Formula & Space group & Theory & Remark & Bulk modulus [GPa] \\
\hline
Zn3PbS4 & Pm-3m & PBEsol & - & 79 \\
Cr3Si-type Nb$_{3}$Rh & - & r²SCAN & - & 215 \\
monoclinic Mg$_{4}$AgAu$_{5}$InHg & P2/m, #10 & r²SCAN & - & 90 \\
monoclinic NbPtAg$_{4}$ & P2/m, #10 & r²SCAN & - & 145 \\
Ba3Sr3SnGeO2 & R-3m & PBEsol & - & 45 \\
monoclinic Sc$_{2}$TaB$_{2}$ & C2/c, #15 & PBEsol & - & 106 \\
monoclinic Cu$_{4}$Zn$_{2}$Ge$_{2}$SeS$_{3}$Te$_{4}$ & Cm, #8 & PET-OMat-S (machine-learned potential) & - & 56 \\
BaCa2Br6 & P-31m & PBEsol & - & 21 \\
NbV2C2 & R-3m & SevenNet-0 (machine-learned potential) & - & 230 \\
rhombohedral YSc$_{2}$Pd$_{4}$In & R$\bar{3}$m, #166 & MACE-MPA-0 (machine-learned potential) & - & 92 \\
YLu2Sc3Pd6 & Immm & r²SCAN & - & 112 \\
TaNbMo2 & Cmm2 & PBEsol & - & 234 \\
hexagonal La$_{3}$RhAg$_{2}$In$_{3}$ & P$\bar{6}$2m, #189 & PBEsol & - & 73 \\
tetragonal LaSc$_{3}$Co$_{4}$Ge$_{2}$Si$_{2}$ & I4mm, #107 & PBEsol & - & 91 \\
orthorhombic CrCo$_{2}$ & Cmcm, #63 & MEAM (force field) & - & 196 \\
monoclinic Pd$_{4}$Pt$_{2}$CoAl$_{2}$ & Cm, #8 & PET-OMat-S (machine-learned potential) & - & 168 \\
tetragonal Mg$_{2}$SnSiP$_{4}$ & I$\bar{4}$, #82 & MACE-MPA-0 (machine-learned potential) & - & 77 \\
Nb4AgAu3In4 & Imm2 & PET-OMat-S (machine-learned potential) & - & 111 \\
monoclinic Fe$_{8}$Ni$_{2}$In$_{3}$Ga & Pm, #6 & PET-OMat-S (machine-learned potential) & - & 123 \\
tetragonal Co$_{5}$BSi$_{2}$ & I4/mcm, #140 & SevenNet-l3i5 (machine-learned potential) & doubtful: the cell is unstable against strain in DFT & 228 \\
monoclinic Sr$_{2}$Ni$_{4}$SiGe & P2$_{1}$/m, #11 & PET-OMat-S (machine-learned potential) & - & 64 \\
RhAl3 & Pnma & PET-OMat-S (machine-learned potential) & - & 124 \\
SSeSr3Te & P2/m & PBEsol & - & 44 \\
trigonal KNaPH & P3m1, #156 & PBEsol & - & 19 \\